{"compound": "Sn4BiTe5", "space_group": "No. 87", "method": "PBEsol", "volume [Å³ per atom]": 31.4}
{"compound": "AuIn2Sn2Sb", "space_group": "No. 166", "system": "(11-20) slab, 10.8 Å film", "method": "r²SCAN+SOC", "remark": "doubtful: it includes the strain energy of another functional's geometry", "surface energy [J/m²]": 0.30}